At the DFT-r2SCAN level, Ga2TeS5 in P1 (remark: doubtful: two programs disagree under PBEsol) shows a volume of 26.4 Å³/atom.
According to r²SCAN+D3(BJ), a (10-10)-oriented surface of Ba<sub>2</sub>NF in R-3m, No. 166 (film thickness 8.0 Å) has a surface energy of 0.87 J/m2.
At the DFT-r2SCAN level, the (010) surface of InAlTe3 in Cc (6.4 Å film) shows a surface energy of 0.32 J/m2.
At the DFT-r2SCAN level, Cl substituting for Se in HgZnSe2 in P-4m2 (1 in 16) shows a lattice constant a of 4.169 Å, a lattice constant c of 6.065 Å, a mean distance from the doped site to its 4 nearest neighbours of 2.823 Å and a change in volume per atom of 1.705 %.
At the DFT-r2SCAN level, a tellurium-on-bromine substitution (Te<sub>Br</sub>) in CsBrF<sub>6</sub> in R-3m, No. 166 (on 1 of 4 sublattice sites) shows a lattice constant a of 5.748 Å, a lattice constant c of 15.66 Å, a mean distance from the doped site to its 6 nearest neighbours of 1.957 Å and a change in volume per atom of 1.349 %.
At the PBEsol+D3(BJ) level, a selenium-on-tellurium substitution (Se<sub>Te</sub>) in SnSTe in I4<sub>1</sub>md, No. 109 (on 1 of 8 sublattice sites) shows a density of states within about 0.4 eV of the Fermi level of 0.344 states/eV per atom.
According to DFT-HSE06, Al<sub>3</sub>MoTi<sub>4</sub> in Cm, No. 8 has a density of states within about 0.4 eV of the Fermi level of 0.558 states/eV per atom.
At the DFT-r2SCAN level, a (100)-oriented surface of BiHfMg in P4/nmm, No. 129 (film thickness 4.3 Å) shows a mean distance to the nearest neighbour of 3.009 Å, a distance between the film's outermost nuclei of 3.027 Å and a shortest distance between two atoms of 2.947 Å.